Computed values

r²SCAN+rVV10//rev-vdW-DF2 run on adsorbed MoF5 + adsorbed Si → adsorbed MoF4 + adsorbed SiF on Si-terminated Mo3Si(110) (remark: this method puts whole depositions too far uphill; a bond is so stretched that an adsorbate may be little more than its pieces) finished: reaction energy (each species adsorbed separately) = -0.57 eV
r²SCAN+rVV10//rev-vdW-DF2 run on the reaction SiHCl2* → SiHCl* + Cl* on Mo(110) (remark: not checked against measurements) finished: reaction energy (each species adsorbed separately) = -1.22 eV
optB88-vdW//rev-vdW-DF2 run on reaction Ru(dmbd)(CO)3* → Ru(CO)3* + dmbd* on Ru(10-15), dmbd: 2,3-dimethylbutadiene (remark: this method puts whole depositions too far uphill) finished: reaction energy (each species adsorbed separately) = -1.81 eV
rev-vdW-DF2 run on the reaction CCCHCC* → CHCC* + C2* on Al/Ni-terminated NiAl(110) (remark: not checked against measurements) finished: reaction energy (each species adsorbed separately) = 0.43 eV
optB88-vdW//rev-vdW-DF2 run on dissociation of adsorbed CHCHCHCHCHC into adsorbed CHCHCCHCHC and adsorbed H on the Si-terminated (021) surface of C49-TiSi2 (indexed with a < c < b) (remark: not checked against measurements; the surface itself rearranges) finished: reaction energy (each species adsorbed separately) = -0.60 eV
optB88-vdW//rev-vdW-DF2 run on loss of one H atom from adsorbed CH3CH2CH2C to the surface, forming CH3CH2CHC* and H*, on Al-terminated CuAl2(001) (θ phase) (remark: not checked against measurements) finished: reaction energy (each species adsorbed separately) = 0.60 eV
rev-vdW-DF2 run on the reaction Al(N(CH3)2)I2* → AlI2* + N(CH3)2* on Al-terminated Al3Ti(110) (remark: this method puts whole depositions too far uphill) finished: reaction energy (each species adsorbed separately) = 0.19 eV
optB88-vdW//r²SCAN+rVV10 run on TiN (100), bare, reaction MoOF4 → MoOF3* + F* at a full inhibitor layer of acetic acid (bound by AcOH → C2H3O2* + ½ H2; 5.6 per nm²), 1.78 nm² supercell (remark: not checked against measurements; other bonds change too; the inhibitors move aside, over an unknown barrier) finished: reaction energy (from the separated reactants to the adsorbed products) = -1.04 eV
ωB97M-V//r²SCAN+rVV10 run on amorphous SiO2 with 4.1 OH per nm², reaction [C2H3O2]* + Ti(NMe2)4 → NMe2* + [C2H3O2]Ti(NMe2)3 (Ti(NMe2)4 = tetrakis(dimethylamido)titanium) at a full inhibitor layer of acetic acid (bound by AcOH + OH* → C2H3O2* + H2O; 3.4 per nm²), less one molecule per cell,, 1.45 nm² cell (remark: not checked against measurements; one patch of a glass that a learned potential made; the separated products may be too high; the slab has a lower form) finished: reaction energy (from the separated reactants to the separated products) = -0.39 eV
r²SCAN+rVV10//rev-vdW-DF2 run on WOI2_ads → WI2_ads + O_ads on silicon-terminated tetragonal WSi2(112) (remark: this method puts whole depositions too far uphill; the surface itself rearranges) finished: reaction energy (each species adsorbed separately) = -0.68 eV
rev-vdW-DF2 run on surface reaction Al(CH3CH(CH2)CH3)3(ads) + RhF6(ads) → Al(CH3CH(CH2)CH3)3F(ads) + RhF5(ads) on Al/Rh-terminated RhAl(110) (remark: this method puts whole depositions too far uphill) finished: reaction energy (each species adsorbed separately) = -3.89 eV
optB88-vdW//rev-vdW-DF2 run on the reaction CH2C(CH)OH* → CH2C(CH)O* + H* on Rh(111) (remark: not checked against measurements) finished: reaction energy (each species adsorbed separately) = 0.15 eV
r²SCAN+rVV10//rev-vdW-DF2 run on reaction Ni(CH3NC(CH3)NCH2)* → Ni* + CH3NC(CH3)NCH2* on Ni-terminated δ-Ni2Si(100) (axes b < a < c) (remark: this method puts whole depositions too far uphill) finished: reaction energy (each species adsorbed separately) = 0.10 eV
rev-vdW-DF2//r²SCAN+rVV10 run on OH/NH-covered β-Si3N4(0001), with 6.0 OH nm⁻² and 6.0 NH nm⁻², reaction OH* + Hacac → acac* + H2O (Hacac = acetylacetone (enol)), 1.50 nm² supercell (remark: not checked against measurements; the slab has a lower form) finished: reaction energy (from the separated reactants to the adsorbed products) = -0.16 eV, reaction energy (from the separated reactants to the separated products) = 0.22 eV, desorption energy of the gaseous product = 0.37 eV
rev-vdW-DF2//r²SCAN+rVV10 run on Pt(111) bearing 3.7 terrace F per nm², etch step *PtF + *F → PtF2(g) (the Pt is an adatom, and takes F from the terrace), 1.07 nm² surface cell (remark: not checked against measurements; its electronic state is in doubt; the open-shell product is less sure) finished: reaction energy (to the separated products) = 2.40 eV, desorption energy of the gaseous product (from its lowest adsorbed form found) = 2.66 eV
r²SCAN+rVV10 run on amorphous Al2O3 with 7.2 OH per nm², reaction [C2H5S]* + MoCl5 → Cl* + [C2H5S]MoCl4 at a full inhibitor layer of ethanethiol (bound by EtSH + OH* → C2H5S* + H2O; 4.5 per nm²), less one molecule per cell,, 1.11 nm² cell (remark: not checked against measurements; one patch of a glass that a learned potential made; the slab has a lower form) finished: reaction energy (from the separated reactants to the separated products) = -0.90 eV
r²SCAN+rVV10//rev-vdW-DF2 run on surface reaction Al(N(CH3)2)(Me-amd)(ads) → Al(Me-amd)(ads) + N(CH3)2(ads) on Al3Sc(111) (Al/Sc termination), Me-amd: N,N'-dimethylacetamidinate (remark: this method puts whole depositions too far uphill) finished: reaction energy (each species adsorbed separately) = 0.54 eV
RPBE//rev-vdW-DF2 run on bond scission of adsorbed CH2C(N)CH2O that gives CH2C(CH2)N* and O* on copper (111) (remark: not checked against measurements) finished: reaction energy (each species adsorbed separately) = 0.56 eV
optB88-vdW//rev-vdW-DF2 run on SiI3N(C(CH3)(NCH3))(CH3)* → Me-amd* + SiI3* on the Si-terminated NiSi2(111) surface, Me-amd: N,N'-dimethylacetamidinate (remark: not checked against measurements; a lower, chelated state may have been missed) finished: reaction energy (each species adsorbed separately) = -1.51 eV
r²SCAN+rVV10//rev-vdW-DF2 run on surface decomposition of Al(CH3)Br2* to Al(CH3)Br* + Br* on the Al termination of Al3Ta(110) (remark: this method puts whole depositions too far uphill) finished: reaction energy (each species adsorbed separately) = 0.43 eV
r²SCAN+rVV10//rev-vdW-DF2 run on MoO(OH)_ads → MoO2_ads + H_ads on silicon-terminated tetragonal MoSi2(112) (remark: this method puts whole depositions too far uphill) finished: reaction energy (each species adsorbed separately) = -0.79 eV
r²SCAN+rVV10//rev-vdW-DF2 run on *Al(CH3)2Cl + *RuCl2(CO)3 → *Al(CH3)2Cl2 + *RuCl(CO)3 on Al-terminated RuAl(100) (remark: this method puts whole depositions too far uphill) finished: reaction energy (each species adsorbed separately) = -0.69 eV
rev-vdW-DF2 run on cyclo[CH(SiI)CHCHCHCH]* → cyclo[CH(Si)CHCHCHCH]* + I* on Co/Si-terminated CoSi(100) (remark: not checked against measurements) finished: reaction energy (each species adsorbed separately) = 0.29 eV
RPBE//rev-vdW-DF2 run on CH2NH2* → CHNH2* + H* on the N-terminated ε-TaN(10-11) surface (remark: not checked against measurements) finished: reaction energy (each species adsorbed separately) = -0.51 eV